According to RPBE, the (103) La3Co4Si4 surface in Immm (slab: large) has a DFT (RPBE) adsorption energy for Cl* of -2.238 eV.

According to HSE06 with spin-orbit coupling where it matters, at 300 K, Al8SbAs7 in F-43m has a HSE06 hole DOS mass of 0.79 m_0.

According to r2SCANh, Zn8InO5(BO3)2(OH)3 in C2 has a calculated band gap Eg of 3.22 eV.

At the r2SCAN level, NbCoSi in Pnma shows an rms Fermi velocity of 2.27 10⁵ m/s, a plasma frequency along the a axis of 1.28 eV, a Drude plasma frequency for E ∥ b of 1.84 eV and a ħω_p,c of 1.62 eV.

According to r2SCAN, the (130) Zr4SiC2 surface in Cmcm (remark: on (130), next to Zr) has an Ea(NH3* dissociation, r2SCAN) of 0.43 eV and a r2SCAN TS energy for NH3 dissociation relative to the gas-phase molecule and clean surface of -0.665 eV.

At the r2SCAN+rVV10 level, the (10-14) Pd4Sb3Te5 surface in R3 shows a γ_surf of 0.72 J/m2.

According to r2SCAN, the point defect Vac_Cd⁰ in CuCd2GaS4 in I-42m (cadmium-rich environment) has a defect formation energy of 2.38 eV.

At the r2SCAN level, UFeZn2 in P21/m shows a maximum local moment m_max of 1.06 Bohr magnetons, a μ0M of 0.00 T and a modulus of the electron spin polarization P(EF) of 0.00 %.